According to an optimally tuned hybrid (PBE-based), orthorhombic RbGaH2 [Pnma] has a tuned share of exact exchange at short range of 35.5 % and a spread of the Wannier function that it's tuned on of 4.98 Å².

According to an optimally tuned hybrid (PBE-based), vacancy-ordered double perovskite cesium hexabromoplatinate(IV) has a tuned share of exact exchange at short range of 38.6 % and a spread of the Wannier function that it's tuned on of 3.63 Å².

According to an optimally tuned hybrid (PBE-based), demicheleite-(Br) (BiSBr) [Pnma] has a tuned share of exact exchange at short range of 20.5 % and a spread of the Wannier function that it's tuned on of 3.68 Å².

According to an optimally tuned hybrid (PBE-based), Pb2SnF6 [Cm] has a tuned share of exact exchange at short range of 49.3 % and a spread of the Wannier function that it's tuned on of 1.85 Å².

According to an optimally tuned hybrid (PBE-based), Na2HfF6 [R3] has a tuned share of exact exchange at short range of 46.0 % and a spread of the Wannier function that it's tuned on of 0.60 Å².

According to an optimally tuned hybrid (PBE-based), hexagonal zinc telluride (ZnTe) [P6422] has a tuned share of exact exchange at short range of 29.1 % and a spread of the Wannier function that it's tuned on of 3.75 Å².

According to an optimally tuned hybrid (PBE-based), tetragonal CdGaAlS4 [I-4] has a tuned share of exact exchange at short range of 32.5 % and a spread of the Wannier function that it's tuned on of 2.09 Å².

According to an optimally tuned hybrid (PBE-based), triclinic CsLiAs2O6 [P1] has a tuned share of exact exchange at short range of 31.4 % and a spread of the Wannier function that it's tuned on of 1.17 Å².

According to an optimally tuned hybrid (PBE-based), rocksalt silver monochloride has a tuned share of exact exchange at short range of 40.0 % and a spread of the Wannier function that it's tuned on of 0.75 Å².

According to an optimally tuned hybrid (PBE-based), RbNaO [P4/nmm] has a tuned share of exact exchange at short range of 26.4 % and a spread of the Wannier function that it's tuned on of 1.52 Å².

At the an optimally tuned hybrid (PBE-based) level, NaCl-type barium monoselenide shows a tuned share of exact exchange at short range of 38.8 % and a spread of the Wannier function that it's tuned on of 2.85 Å².

At the an optimally tuned hybrid (PBE-based) level, B1 thallium monochloride shows a tuned share of exact exchange at short range of 36.3 % and a spread of the Wannier function that it's tuned on of 3.66 Å².

According to an optimally tuned hybrid (PBE-based), rhombohedral Lu2CuPS2 [R3m] has a tuned share of exact exchange at short range of 21.3 % and a spread of the Wannier function that it's tuned on of 3.39 Å².

At the an optimally tuned hybrid (PBE-based) level, orthorhombic Ba2LuO3F [Pnma] shows a tuned share of exact exchange at short range of 25.0 % and a spread of the Wannier function that it's tuned on of 1.60 Å².

According to an optimally tuned hybrid (PBE-based), orthorhombic caesium lead bromide (CsPbBr3) [Pmmn] has a tuned share of exact exchange at short range of 46.5 % and a spread of the Wannier function that it's tuned on of 1.94 Å².

According to an optimally tuned hybrid (PBE-based), 2H-plumbous iodide has a tuned share of exact exchange at short range of 35.2 % and a spread of the Wannier function that it's tuned on of 3.67 Å².

According to an optimally tuned hybrid (PBE-based), monoclinic La2BiI5 [C2/m] has a tuned share of exact exchange at short range of 20.7 % and a spread of the Wannier function that it's tuned on of 5.05 Å².

According to an optimally tuned hybrid (PBE-based), tetragonal potassium monouranate (K2UO4) [I4/mmm] has a tuned share of exact exchange at short range of 21.0 % and a spread of the Wannier function that it's tuned on of 1.22 Å².

According to an optimally tuned hybrid (PBE-based), rhombohedral SrMg2Br6 [R-3] has a tuned share of exact exchange at short range of 47.8 % and a spread of the Wannier function that it's tuned on of 1.79 Å².

At the an optimally tuned hybrid (PBE-based) level, Ba2MgF6 [I4/mmm] shows a tuned share of exact exchange at short range of 40.4 % and a spread of the Wannier function that it's tuned on of 0.97 Å².

At the an optimally tuned hybrid (PBE-based) level, cubic Cs2ScInBr6 [Fm-3m] shows a tuned share of exact exchange at short range of 46.5 % and a spread of the Wannier function that it's tuned on of 1.88 Å².

According to an optimally tuned hybrid (PBE-based), cubic SrCa3S4 [Pm-3m] has a tuned share of exact exchange at short range of 35.6 % and a spread of the Wannier function that it's tuned on of 2.18 Å².

At the an optimally tuned hybrid (PBE-based) level, tetragonal RhTaO4 [I41md] shows a tuned share of exact exchange at short range of 14.7 % and a spread of the Wannier function that it's tuned on of 1.11 Å².

According to an optimally tuned hybrid (PBE-based), orthorhombic LiAlPoTe [I212121] has a tuned share of exact exchange at short range of 41.0 % and a spread of the Wannier function that it's tuned on of 3.23 Å².